At the r2SCAN level, a neutral lead monovacancy (site 1 of 6) in Pb8Se3Te5 [Pmm2, No. 25] (32-atom supercell, referenced to the pure elements) shows an energy of formation of 2.3 eV.